- Ba₂ZnHfS₅ (Cmc2₁): DFT-r2SCAN powder d 2.08 pm/V, largest d with pump and harmonic polarised alike 3.19 pm/V, Miller ratio 0.020 pm/V
- RbSc(SeO₃)₂ (P6₃mc): DFT-r2SCAN powder d 0.61 pm/V, largest d with pump and harmonic polarised alike 1.04 pm/V, Miller ratio 0.064 pm/V
- Er₃GaS₆ (Cmc2₁): DFT-r2SCAN powder d 6.63 pm/V, largest d with pump and harmonic polarised alike 10.1 pm/V, Miller ratio 0.053 pm/V
- CsMoO3(IO3) (Pna21): DFT-r2SCAN powder d 6.93 pm/V, largest d with pump and harmonic polarised alike 12.7 pm/V, Miller ratio 0.323 pm/V
- chalcopyrite AgInS₂: DFT-r2SCAN powder d 11.7 pm/V, largest d with pump and harmonic polarised alike 15.9 pm/V, Miller ratio 0.065 pm/V
- LiP5 (Pna21): DFT-r2SCAN powder d 5.24 pm/V, largest d with pump and harmonic polarised alike 11.8 pm/V, Miller ratio 0.009 pm/V
- MoSe2 (P-6m2): DFT-r2SCAN powder d 3.08 pm/V, largest d with pump and harmonic polarised alike 4.46 pm/V, Miller ratio 0.003 pm/V
- BiGeF₇ (P2₁): DFT-r2SCAN powder d 0.26 pm/V, largest d with pump and harmonic polarised alike 0.39 pm/V, Miller ratio 0.071 pm/V
- dravite tourmaline NaMg₃Al₆Si₆O₁₈(BO₃)₃(OH)₄: DFT-r2SCAN powder d 0.30 pm/V, largest d with pump and harmonic polarised alike 0.53 pm/V, Miller ratio 0.070 pm/V
- ordered Mg₀.₈Zn₀.₂Se (R3m): DFT-r2SCAN powder d 5.55 pm/V, largest d with pump and harmonic polarised alike 8.11 pm/V, Miller ratio 0.115 pm/V
- ZrSeS (P3m1): DFT-r2SCAN powder d 49.6 pm/V, largest d with pump and harmonic polarised alike 73.0 pm/V, Miller ratio 0.080 pm/V
- SrCaCr₂O₈ (I4̄m2): DFT-r2SCAN powder d 0.41 pm/V, largest d with pump and harmonic polarised alike 0.56 pm/V, Miller ratio 0.035 pm/V
- ZnGeAsP (Cc): DFT-r2SCAN powder d 109 pm/V, largest d with pump and harmonic polarised alike 163 pm/V, Miller ratio 0.086 pm/V
- BaAg₂HfS₄ (I222): DFT-r2SCAN powder d 8.22 pm/V, largest d with pump and harmonic polarised alike 11.2 pm/V, Miller ratio 0.061 pm/V
- Nb₂MoO₈ (P1): DFT-r2SCAN powder d 6.68 pm/V, largest d with pump and harmonic polarised alike 9.65 pm/V, Miller ratio 0.115 pm/V
- ordered Ga₀.₇₅Al₀.₂₅P (P4̄3m): DFT-r2SCAN powder d 29.3 pm/V, largest d with pump and harmonic polarised alike 40.1 pm/V, refractive index 2.973, Miller ratio 0.061 pm/V
- ordered SnSe₀.₅S₀.₅ (Pmc2₁): DFT-r2SCAN powder d 8.57 pm/V, largest d with pump and harmonic polarised alike 17.6 pm/V, Miller ratio 0.004 pm/V
- La3Au3Sb4 (I-43d): DFT-r2SCAN powder d 23.9 pm/V, largest d with pump and harmonic polarised alike 32.7 pm/V, refractive index 4.756, Miller ratio 0.002 pm/V
- Ag₂AsOF₅ (Imm2): DFT-r2SCAN powder d 0.88 pm/V, largest d with pump and harmonic polarised alike 1.95 pm/V, Miller ratio 0.339 pm/V
- Mg2ZnTeO6 (R3): DFT-r2SCAN powder d 1.95 pm/V, largest d with pump and harmonic polarised alike 2.61 pm/V, Miller ratio 0.110 pm/V
- SrCaMgAsP (Cmc21): DFT-r2SCAN powder d 6.65 pm/V, largest d with pump and harmonic polarised alike 9.68 pm/V, Miller ratio 0.026 pm/V
- In3AlAs4 (P-43m): DFT-r2SCAN powder d 84.6 pm/V, largest d with pump and harmonic polarised alike 116 pm/V, refractive index 3.31, Miller ratio 0.086 pm/V
- Al₂CS (P4̄m2): DFT-r2SCAN powder d 6.36 pm/V, largest d with pump and harmonic polarised alike 8.69 pm/V, Miller ratio 0.044 pm/V
- La3NbO7 (C2221): DFT-r2SCAN powder d 0.02 pm/V, largest d with pump and harmonic polarised alike 0.03 pm/V, Miller ratio 0.001 pm/V